the Mo-terminated A15 Mo3Si(001) / 2.8 O atoms per nm² / Mo2Si-terminated A15 Mo3Si(001) junction (stack order bottom → top, close-packed rows ∥) was studied in LAK + Landauer transport (remark: the same calculation in r2SCAN missed its lab check on sharp joins of pure metals; an idealized interface), where its specific resistance equals 0.646 fΩ m², its mean electron reflection probability equals 34.6 % and its Landauer conductance per area equals 0.5354 ×10¹⁵ S/m². Y-doped monoclinic Hf0.5Zr0.5O2 (P21/c) with Y on 6.25% of cation sites and charge-compensating vacancies on 1.56% of O sites (εxx = εyy = 0% referred to the polar phase's (111) plane, this phase's own lowest-energy orientation, one SQS realization, Hf15Zr15Y2O63) was studied in r2SCAN+rVV10 (remark: the monoclinic phase is strongly distorted), where its effective coordination number of Y equals 6.5, its mean bond length of Y equals 2.288 Å, its effective coordination number of Hf equals 6.2, its mean bond length of Hf equals 2.118 Å, its effective coordination number of Zr equals 6.2 and its mean bond length of Zr equals 2.131 Å. (cyclopentadienyl)indium adsorbed on amorphous SiO2 surface with an OH density of 4.1 nm⁻² (surface cell area 1.45 nm²) was studied in ωB97M-V//r2SCAN+rVV10 (remark: not checked against measurements; one patch of a glass that a learned potential made; the reference surface relaxed to a lower form; the slab has a lower form), where its molecular adsorption energy (negative if bound) equals -0.89 eV. Within DFT (r2SCAN), an O atom (bonded to 3 In and 1 Zn; 3.43 Å from the defect) at an O vacancy (charge +2; the missing O was bonded to 3 In and 1 Zn; nearest metals In at 2.2 Å, Zn at 2.3 Å, In at 2.4 Å, In at 2.6 Å and Ga at 3.1 Å) in amorphous InGaZnO4 (remark: such values missed their lab check; a learned potential made the glass) is found to have a quadrupole coupling C_Q of ¹⁷O of -3.73 MHz and a field-gradient asymmetry η of 0.52. N on Si's site in beta-Si3N4 [P63/m] (in its lowest form at each charge) was studied in DD-r2SCAN (remark: not checked against measurements), where its relaxation volume (charge 0) equals -5.7 Å³. Within LAK on r2SCAN geometries, an O atom (bonded to 3 Ga; 2.78 Å from the defect) at interstitial H (charge +1; as a hydroxyl; nearest metals Ga at 2.4 Å, Zn at 2.8 Å, In at 2.8 Å, In at 3.4 Å and In at 3.5 Å) in amorphous In-Ga-Zn oxide (In:Ga:Zn = 2:3:1) (remark: such values missed their lab check; a learned potential made the glass) is found to have a quadrupole coupling C_Q of ¹⁷O of 5.09 MHz. Within LAK, H at O's lattice site in an m-HfO2(001) stack between TaN(001) electrodes (interface 1, 2.3 Å from the electrode's outermost plane, site bonded to 2 Hf and 1 Ta, 7.5×10¹³ /cm²) (remark: one site in one model; the defect moves or rebonds away from this site; includes a wider rearrangement of the stack; not checked against measurements) is found to have a formation energy at the electrode's Fermi level (against H2 molecules and O2 molecules) of 5.12 eV. Within transition-state theory with Eckart tunneling on PW6B95-D3(BJ)//ωB97X-D3(BJ), the gas-phase reaction HfCp2Cl2 + SiH3OSiOSiH3 → Hf(SiCl(OSiH3)2)Cp2Cl (second reactant: a molecular model of a twofold Si, which is a silylene; surface modeled: silica) (remark: not checked against measurements; overstated, as the saddle lies below the reactants) is found to have a log10 of the rate constant in cm³ molecule⁻¹ s⁻¹ (100 °C, high-pressure limit) of -12.5, a log10 of the rate constant in cm³ molecule⁻¹ s⁻¹ (200 °C, high-pressure limit) of -13.3, a log10 of the rate constant in cm³ molecule⁻¹ s⁻¹ (300 °C, high-pressure limit) of -13.8 and a log10 of the rate constant in cm³ molecule⁻¹ s⁻¹ (400 °C, high-pressure limit) of -14.2. HfCuSiAs [#129] (at the r2SCAN equilibrium geometry) was studied in HSE06 + Boltzmann transport with a constant mean free path (remark: the same calculation in r2SCAN missed its lab check; so anisotropic that a polycrystal's value can lie far from the mean), where its apparent carrier density from the size of the mean Hall coefficient at 295 K equals 0.905 ×10²² cm⁻³ and its Hall mobility at 295 K per nm of mean free path equals 2.24 cm²/(V s). Within ωB97X-D3(BJ), gaseous HfCl4(C2H4)⁻ (doublet, anion of: tetrachloro(ethylene)hafnium) is found to have a highest Hirshfeld spin population on one Cl atom of 0.03 and a Hirshfeld spin population on the ethylene ligand of 0.64. A mercury-on-gallium substitution in β-Ga2O3 (ground-state configuration in each charge state) was studied in hybrid DFT (HSE06) (remark: the supercell may bias an open shell's anisotropy; not checked against measurements), where its slope of the formation energy with tensile biaxial strain in the (001) plane (charge +1, Fermi level at the valence band top) equals -152 meV/% and its slope of the formation energy with tensile strain under uniaxial stress along [100] (charge +1, Fermi level at the valence band top) equals -19 meV/%. Within HSE06 on r2SCAN geometries, an O atom (bonded to 4 In; to 3 In without the defect; 2.84 Å from the defect) at interstitial H (charge -1; as H on metal; nearest metals In at 1.8 Å, In at 2.0 Å, Ga at 2.4 Å, In at 2.9 Å and In at 3.5 Å) in amorphous indium gallium oxide with an atomic In:Ga ratio of 3:1 (remark: such values missed their lab check; a learned potential made the glass; usually not the lowest form at this charge; includes a lasting rearrangement of the glass; the sign means little, as η is near 1) is found to have a quadrupole coupling C_Q of ¹⁷O of -1.53 MHz.